First-principles data

Task: estimate the r²SCAN+rVV10 result for the 6-cation-layer rutile (P42/mnm) TiO2(110) slab in vacuum (2×1 cell, bare, 1 La_Ti + 1 H_i per 38 Å² cell, dopants in the outermost cation layer) (remark: not checked against measurements).
Answer: average effective coordination number of La 4.4, average La bond length 2.294 Å, mean QTAIM charge of La 2.13 e, shortest lanthanum–hydrogen distance 3.06 Å and change in bond vectors far from the dopant atoms (mean) 0.01 Å

Task: estimate the r²SCAN+rVV10 result for a vacuum-separated HfO2 (100) slab containing 6 cation planes and constructed from the non-centrosymmetric orthorhombic structure (space group Pca2_1) (P ∥ c, bare 1×2 slab cell, 1 La-for-Hf and 1 F-for-O substitutions per 51 Å², dopants in the cation layer just below the surface) (remark: not checked against measurements).
Answer: average effective coordination number of La 7.6, average La bond length 2.412 Å, mean QTAIM charge of La 2.18 e, average number of cations bonded to F 3, average F bond length 2.270 Å and mean QTAIM charge of F -0.80 e